Calculated properties

Formula & Space group & System & Functional & Remark & Result \\
\hline
L21 TiCu$_{2}$Al & - & - & AM05 & - & density of states within about 0.4 eV of the Fermi energy 0.467 states/eV per atom \\
hexagonal Ti$_{4}$C$_{2}$PSe & P$\bar{6}$m2, #187 & neutral vacant Ti site (site 1 of 2), 32-atom simulation cell & r²SCAN & - & density of states within about 0.4 eV of the Fermi energy 0.414 states/eV per atom \\
cubic V$_{6}$PtNi & Pm$\bar{3}$, #200 & neutral Ni-on-vanadium antisite defect, 32-atom simulation cell & PBEsol & - & density of states within about 0.4 eV of the Fermi energy 1.206 states/eV per atom \\
monoclinic Pd$_{3}$Au$_{2}$SnAs$_{2}$ & Cm, #8 & - & PBEsol & - & density of states within about 0.4 eV of the Fermi energy 0.400 states/eV per atom \\
triclinic Ta$_{10}$Nb$_{3}$ & P$\bar{1}$, #2 & neutral vacant Ta site (next to 8 Ta), 26-atom simulation cell & HSE06 & - & density of states within about 0.4 eV of the Fermi energy 0.992 states/eV per atom \\
MoAl4 & Cm & Bi substituting for Al (site 4 of 7), 1 in 24 & r2SCAN+D3(BJ) & - & density of states within about 0.4 eV of the Fermi energy 0.184 states/eV per atom \\
tetragonal CrFeNi$_{14}$ & P4/mmm, #123 & Au replacing Ni (site 1 of 5), 1/28 substitution & r²SCAN & - & density of states within about 0.4 eV of the Fermi energy 1.052 states/eV per atom; spin polarisation of the electronic states near the Fermi level -42.57 %; net magnetic moment of the simulation cell (spin only) 30.26 μ_B; highest spin magnetic moment among all atomic sites 3.200 μ_B \\
Ti2Nb5Mo & I4/mmm & - & PBEsol & - & density of states within about 0.4 eV of the Fermi energy 1.443 states/eV per atom \\
CoAuSn2 & P-3m1 & - & r2SCAN-L & - & density of states within about 0.4 eV of the Fermi energy 0.588 states/eV per atom \\
orthorhombic Ba$_{2}$Au$_{3}$Si & Pmm2, #25 & neutral C interstitial, 24-atom simulation cell & HSE06 & - & density of states within about 0.4 eV of the Fermi energy 0.392 states/eV per atom \\
rhombohedral Rh$_{4}$SiP & R$\bar{3}$m, #166 & S replacing P, 1/4 substitution & LDA & - & density of states within about 0.4 eV of the Fermi energy 0.522 states/eV per atom \\
tetragonal Ti$_{2}$NbSn & P4/mmm, #123 & Hf replacing Ti, 1/16 substitution & r2SCAN+SOC & - & density of states within about 0.4 eV of the Fermi energy 0.834 states/eV per atom \\
orthorhombic Ti$_{5}$Ge$_{2}$Si & Fmmm, #69 & neutral Ti-on-Ge antisite defect, 32-atom simulation cell & HSE06 & - & density of states within about 0.4 eV of the Fermi energy 0.689 states/eV per atom \\
MoCr4Ir & F-43m & - & SCAN & - & density of states within about 0.4 eV of the Fermi energy 0.919 states/eV per atom \\
rhombohedral GeSi$_{6}$C & R3m, #160 & Ga replacing Ge, 1/4 substitution & GFN1-xTB (tight binding) & - & density of states within about 0.4 eV of the Fermi energy 0.177 states/eV per atom \\
tetragonal Zr$_{2}$Si & I4/mcm, #140 & Cr replacing Zr, 6.25% Cr-doped & r²SCAN & - & density of states within about 0.4 eV of the Fermi energy 0.533 states/eV per atom; spin polarisation of the electronic states near the Fermi level 8.79 %; net magnetic moment of the simulation cell (spin only) 1.224 μ_B; highest spin magnetic moment among all atomic sites 3.222 μ_B \\
cubic NbPdCu$_{4}$ & F$\bar{4}$3m, #216 & Mo replacing Nb, 1/4 substitution & PBEsol & - & density of states within about 0.4 eV of the Fermi energy 0.594 states/eV per atom \\
A15 Mo3Si & Pm-3n & Pb substituting for Mo, 1 in 24 & LDA & doubtful: the average over energy may be far from the value at the Fermi level itself, and can even change the other way & density of states within about 0.4 eV of the Fermi energy 0.550 states/eV per atom \\
monoclinic BaAg$_{3}$Sb$_{2}$ & C2/m, #12 & - & r²SCAN & - & density of states within about 0.4 eV of the Fermi energy 0.222 states/eV per atom \\
trigonal TiTa$_{2}$Ru$_{6}$Al$_{3}$ & P$\bar{3}$m1, #164 & - & r²SCAN & - & density of states within about 0.4 eV of the Fermi energy 0.470 states/eV per atom \\
trigonal Zr$_{8}$Al$_{4}$CN$_{3}$ & P$\bar{3}$m1, #164 & - & SG4 & - & density of states within about 0.4 eV of the Fermi energy 0.380 states/eV per atom \\
L10 CoPt & P4/mmm, #123 & Ir replacing Pt, 6.25% Ir-doped & r2SCAN+SOC & - & density of states within about 0.4 eV of the Fermi energy 0.874 states/eV per atom; net magnetic moment of the simulation cell (spin only) 38.52 μ_B; highest spin magnetic moment among all atomic sites 2.104 μ_B; max. abs. orbital moment on a single atom 0.101 μ_B \\
La3Y2Sn3 & P63/mcm & - & PBEsol & - & density of states within about 0.4 eV of the Fermi energy 1.020 states/eV per atom \\
trigonal ordered Bi$_{2}$Se$_{0.5}$S$_{0.5}$ & P$\bar{3}$m1, #164 & - & BLYP & - & density of states within about 0.4 eV of the Fermi energy 0.502 states/eV per atom \\
ζ′-Au$_{5}$Sn & - & Ga replacing Au (next to 10 Au and 2 Sn), 2.5% Ga-doped & PBEsol & - & density of states within about 0.4 eV of the Fermi energy 0.256 states/eV per atom \\
Zr3O & P6322 & - & r2SCAN+rVV10 & - & density of states within about 0.4 eV of the Fermi energy 0.625 states/eV per atom \\
monoclinic PdNb$_{2}$Se$_{6}$ & C2/m, #12 & neutral Nb self-interstitial, 27-atom simulation cell & HSE06 & - & density of states within about 0.4 eV of the Fermi energy 0.221 states/eV per atom \\
trigonal CaZnGe & P31m, #157 & neutral vacant Zn site, 27-atom simulation cell & r²SCAN & - & density of states within about 0.4 eV of the Fermi energy 0.282 states/eV per atom \\
monoclinic Au$_{8}$Cu$_{4}$Bi & C2/m, #12 & Ni replacing Au (14-fold site), 1/16 substitution & HSE06 & - & density of states within about 0.4 eV of the Fermi energy 0.293 states/eV per atom \\
α′-Ag$_{3}$In & - & Mn replacing In, 1/8 substitution & PBEsol+SOC & - & density of states within about 0.4 eV of the Fermi energy 0.326 states/eV per atom; net magnetic moment of the simulation cell (spin only) 4.215 μ_B; highest spin magnetic moment among all atomic sites 4.037 μ_B; max. abs. orbital moment on a single atom 0.007 μ_B \\
cubic HfNiCuIn & F$\bar{4}$3m, #216 & Sc replacing Hf, 1/8 substitution & PBEsol & doubtful: the average over energy may be far from the value at the Fermi level itself, and can even change the other way & density of states within about 0.4 eV of the Fermi energy 0.464 states/eV per atom \\
A15 Ti$_{3}$Ir & Pm$\bar{3}$n, #223 & Re replacing Ti, 1/24 substitution & r²SCAN & - & density of states within about 0.4 eV of the Fermi energy 1.143 states/eV per atom \\